Computed values

PdNiP (space group P4/nmm), (100) surface, t$_{film}$ = 7.1 Å by HSE06 (remark: doubtful: it includes the strain energy of another functional's geometry) => γ$_{surf}$ 0.9 J/m^2
CaNbB$_4$ (space group P6/mmm), (11$\bar{2}$0) surface, t$_{film}$ = 9.3 Å by HSE12s (remark: doubtful: it includes the strain energy of another functional's geometry) => γ$_{surf}$ 2.7 J/m^2
alpha-gadolinium sesquisulfide, (001) surface, t$_{film}$ = 15.1 Å by HSE12 (remark: doubtful: it includes the strain energy of another functional's geometry) => γ$_{surf}$ 1.2 J/m^2
LiBiF$_4$ (space group I4$_1$/a), (101) surface, t$_{film}$ = 9.6 Å by HSE06 => γ$_{surf}$ 0.5 J/m^2
TiNb$_3$ (space group Fm$\bar{3}$m), (110) surface, t$_{film}$ = 18.4 Å by rev-vdW-DF2 (remark: doubtful: it includes the strain energy of another functional's geometry) => γ$_{surf}$ 2.2 J/m^2
LaYCu$_2$Si$_2$ (space group P$\bar{3}$m1), (11$\bar{2}$0) surface, t$_{film}$ = 6.2 Å by PET-OMat-S (machine-learned potential) (remark: doubtful: the cells may differ in a second way, such as a distortion that only some of them made, so their differences needn't come from the stated change) => γ$_{surf}$ 1.4 J/m^2
Y$_2$Cr$_2$C$_3$ (space group C2/m), (010) surface, t$_{film}$ = 8.4 Å by rMS-RPBEl (remark: doubtful: it includes the strain energy of another functional's geometry) => γ$_{surf}$ 1.9 J/m^2
KIrS$_2$ (space group R3m), (11$\bar{2}$0) surface, t$_{film}$ = 5.5 Å by PBEsol => γ$_{surf}$ 1.0 J/m^2